Simulation summary

Q: What does TASK give for N on O's site near the interface of amorphous Al2O3 on amorphous InGa3Zn2O8 (6.3 Å into the amorphous InGa3Zn2O8 from interface 1) (remark: one site in one model; the glass itself may hold the carrier; includes a wider rearrangement of the stack; an unsure charge correction; the same calculation in HSE06 missed its lab check)?
A: The ε(+4/-1) − E_VBM, a-InGa3Zn2O8 is 1.87 eV.

Q: What does TASK give for extra O atom at an interstitial site near the amorphous HfO2/amorphous InGa3Zn2O8 interface (5.9 Å into the amorphous InGa3Zn2O8 from interface 1, bonded to 1 Ga + 1 O + 1 Zn at charge 0, bonded to 3 Ga at charge -2) (remark: one site in one model; a metastable level in HSE06; the glass itself may hold the carrier; includes a wider rearrangement of the stack; the defect moves or rebonds away from this site; not converged with the cell's size; its depth differs with its charge; the same calculation in HSE06 missed its lab check)?
A: The ε(-1/-2) − E_VBM, a-InGa3Zn2O8 is 0.55 eV.